Task: estimate the rev-vdW-DF2 result for the Mo2N(001) slab (β phase, Mo/N termination) with MoO2(HBr)NBr adsorbed.
Answer: minimum Mo(ads)-Mo(surf) bond distance 2.69 Å, shortest Br–Mo bond length between adsorbate and surface 2.60 Å, shortest N–Mo bond length between adsorbate and surface 1.75 Å, shortest O–Mo bond length between adsorbate and surface 1.98 Å, d_max(Mo-Br) within the adsorbate 2.90 Å and bromine–hydrogen bond length in the adsorbate 1.44 Å

Task: estimate the rev-vdW-DF2 result for MoCp(NO) adsorbed on Mo(321) (remark: some starts fell apart, so it may be short-lived).
Answer: minimum Mo(ads)-Mo(surf) bond distance 2.49 Å, shortest C–Mo bond length between adsorbate and surface 2.24 Å, shortest H–Mo bond length between adsorbate and surface 2.08 Å, shortest N–Mo bond length between adsorbate and surface 2.07 Å, shortest O–Mo bond length between adsorbate and surface 2.00 Å and d_max(Mo-C) within the adsorbate 2.33 Å